Calculated properties

Rb<sub>2</sub>ZrBr<sub>8</sub> (No. 12) by r²SCAN+rVV10 → E<sub>hull</sub> 91 meV/atom, cohesive energy 3.20 eV/atom, ρ<sub>calc</sub> 3.46 g/cm^3
Rb<sub>3</sub>K<sub>3</sub>CaBr<sub>8</sub> (No. 166) by HSE06 → calculated smallest valence-to-conduction band separation at the same k-point 5.68 eV, calculated SOC-corrected band gap 5.50 eV, calculated SOC-corrected minimum direct gap 5.50 eV
Ba<sub>2</sub>FeO<sub>4</sub> (No. 139) by r²SCAN+U → shortest Fe–O distance 1.91 Å, shortest Ba–O distance 2.74 Å
NaBa<sub>4</sub>B<sub>10</sub>O<sub>18</sub>ClF<sub>2</sub> (No. 14) by r2SCAN → E<sub>hull</sub> 0.0 meV/atom, cohesive energy 6.40 eV/atom, ρ<sub>calc</sub> 3.91 g/cm^3
Ti<sub>6</sub>BAs<sub>2</sub> (No. 189) by r2SCAN → dip position in the reflection spectrum 460 nm, reflectance at the local minimum of the reflection spectrum 41 %
Ce2Na3PrS6 (#12) by HSE06 (remark: 4f levels left out) → calculated smallest valence-to-conduction band separation at the same k-point 2.87 eV
VOBr<sub>2</sub> (No. 71) by r²SCAN+U+rVV10 → site-projected magnetic moment of V 0.86 μB, site-projected magnetic moment of O -0.14 μB, site-projected magnetic moment of Br -0.03 μB
Sr<sub>2</sub>Ag<sub>4</sub>GaSn<sub>3</sub> (No. 115) by r2SCAN → absorption cross section per unit volume of a small sphere in water from 400 to 700 nm 29 μm²/μm³, absorption cross section per unit volume of a small sphere in water from 700 to 1350 nm 4.8 μm²/μm³